DFT results

* monoclinic Sr2Cr(BO3)2 (C2/m, no. 12): r²SCAN+rVV10 magnetic moment 0.0 μB per atom
* Sr2MgH6 (Fm-3m): r²SCANh magnetic moment 0.0 μB per atom